Computed values

At the DD-RSH-CAM level, Zr on Al's site in Al7BN8 (Cm) (an ordered alloy, on the 4b site with 4 N neighbours at a mean 1.90 Å) shows a d_min(Zr–N), q = -3 of 2.06 Å and a Zr dopant offset from the lattice site at q = -3 of 0.16 Å.